{"formula": "Cs3SrCu2(SCN)7", "sg": "I-42m, no. 121", "xc": "r2SCAN", "strontium electric field gradient (V_zz) [×10²¹ V/m²]": 0.082, "η of the EFG at Sr": 0.61, "absolute value of eQV_zz/h at the strontium nucleus [MHz]": 0.603, "highest ν_NQR(Sr) [MHz]": 0.097, "copper electric field gradient (V_zz) [×10²¹ V/m²]": 3.49, "η of the EFG at Cu": 0.19}
{"formula": "Hg2Co2O2(SO4)2·H2O", "sg": "Pbcm", "xc": "r2SCAN+U", "cobalt electric field gradient (V_zz) [×10²¹ V/m²]": 9.65, "η of the EFG at Co": 0.55, "absolute value of eQV_zz/h at the cobalt nucleus [MHz]": 98.0, "highest ν_NQR(Co) [MHz]": 20.3, "hydrogen electric field gradient (V_zz) [×10²¹ V/m²]": 2.90, "η of the EFG at H": 0.10}
{"formula": "Ca2Mg3Zn4", "sg": "Cmce, no. 64", "xc": "r2SCAN", "calcium electric field gradient (V_zz) [×10²¹ V/m²]": 1.51, "η of the EFG at Ca": 0.07, "absolute value of eQV_zz/h at the calcium nucleus [MHz]": 1.49, "highest ν_NQR(Ca) [MHz]": 0.318}
{"formula": "Sr2CaPd2Pt7", "sg": "R-3m", "xc": "r2SCAN", "strontium electric field gradient (V_zz) [×10²¹ V/m²]": 0.15, "η of the EFG at Sr": 0.00, "absolute value of eQV_zz/h at the strontium nucleus [MHz]": 1.13, "highest ν_NQR(Sr) [MHz]": 0.188, "calcium electric field gradient (V_zz) [×10²¹ V/m²]": 2.68, "η of the EFG at Ca": 0.00}
{"formula": "Rb3Ba2RhO6", "sg": "C2/m, no. 12", "xc": "r2SCAN", "barium electric field gradient (V_zz) [×10²¹ V/m²]": 21.3, "η of the EFG at Ba": 0.16, "absolute value of eQV_zz/h at the barium nucleus [MHz]": 122, "highest ν_NQR(Ba) [MHz]": 61.1, "rhodium electric field gradient (V_zz) [×10²¹ V/m²]": 12.2, "η of the EFG at Rh": 0.08}
{"formula": "ZnInGa", "sg": "C2/m", "xc": "r2SCAN", "zinc electric field gradient (V_zz) [×10²¹ V/m²]": -1.78, "η of the EFG at Zn": 0.04, "absolute value of eQV_zz/h at the zinc nucleus [MHz]": 5.26, "highest ν_NQR(Zn) [MHz]": 1.58, "indium electric field gradient (V_zz) [×10²¹ V/m²]": 9.09, "η of the EFG at In": 0.93}
{"formula": "langasite-type Ca3Al3NbSi2O14", "xc": "r2SCAN", "silicon electric field gradient (V_zz) [×10²¹ V/m²]": -2.65, "η of the EFG at Si": 0.00}
{"formula": "Fe2Sb3Te", "sg": "Pm, no. 6", "xc": "r2SCAN", "tellurium electric field gradient (V_zz) [×10²¹ V/m²]": -11.2, "η of the EFG at Te": 0.64}
{"formula": "LiZn2ReN4", "sg": "Pmn2_1, no. 31", "xc": "r2SCAN", "lithium electric field gradient (V_zz) [×10²¹ V/m²]": -0.052, "η of the EFG at Li": 0.68, "absolute value of eQV_zz/h at the lithium nucleus [MHz]": 0.050, "highest ν_NQR(Li) [MHz]": 0.027, "zinc electric field gradient (V_zz) [×10²¹ V/m²]": -0.76, "η of the EFG at Zn": 0.93}
{"formula": "SrPdAgSn2", "sg": "I-4m2, no. 119", "xc": "r2SCAN", "strontium electric field gradient (V_zz) [×10²¹ V/m²]": -0.37, "η of the EFG at Sr": 0.00, "absolute value of eQV_zz/h at the strontium nucleus [MHz]": 2.74, "highest ν_NQR(Sr) [MHz]": 0.456, "palladium electric field gradient (V_zz) [×10²¹ V/m²]": 0.96, "η of the EFG at Pd": 0.00}
{"formula": "LuBe13", "sg": "Fm-3c, no. 226", "xc": "r2SCAN", "lutetium electric field gradient (V_zz) [×10²¹ V/m²]": 0.00}
{"formula": "C16H12N6S4Zn", "sg": "P-1", "xc": "r2SCAN+rVV10", "zinc electric field gradient (V_zz) [×10²¹ V/m²]": 1.11, "η of the EFG at Zn": 0.16, "absolute value of eQV_zz/h at the zinc nucleus [MHz]": 3.29, "highest ν_NQR(Zn) [MHz]": 0.982}
{"formula": "Sr2PdGa7", "sg": "P-4m2", "xc": "r2SCAN", "strontium electric field gradient (V_zz) [×10²¹ V/m²]": -2.07, "η of the EFG at Sr": 0.32, "absolute value of eQV_zz/h at the strontium nucleus [MHz]": 15.3, "highest ν_NQR(Sr) [MHz]": 2.53, "palladium electric field gradient (V_zz) [×10²¹ V/m²]": -1.46, "η of the EFG at Pd": 0.00}
{"formula": "Na2LiInSb2", "sg": "Ibam, no. 72", "xc": "r2SCAN+rVV10", "sodium electric field gradient (V_zz) [×10²¹ V/m²]": 0.59, "η of the EFG at Na": 0.73, "absolute value of eQV_zz/h at the sodium nucleus [MHz]": 1.48, "highest ν_NQR(Na) [MHz]": 0.806, "lithium electric field gradient (V_zz) [×10²¹ V/m²]": 0.05, "η of the EFG at Li": 0.77}
{"formula": "Zr2Bi", "sg": "I4/mmm", "xc": "r2SCAN", "bismuth electric field gradient (V_zz) [×10²¹ V/m²]": -2.45, "η of the EFG at Bi": 0.00, "absolute value of eQV_zz/h at the bismuth nucleus [MHz]": 25.0, "highest ν_NQR(Bi) [MHz]": 4.17}
{"formula": "C20H14F2N2", "sg": "P2_1/c, no. 14", "xc": "r2SCAN+rVV10", "nitrogen electric field gradient (V_zz) [×10²¹ V/m²]": -9.43, "η of the EFG at N": 0.21, "absolute value of eQV_zz/h at the nitrogen nucleus [MHz]": 4.66, "highest ν_NQR(N) [MHz]": 3.74, "fluorine electric field gradient (V_zz) [×10²¹ V/m²]": 27.1, "η of the EFG at F": 0.18}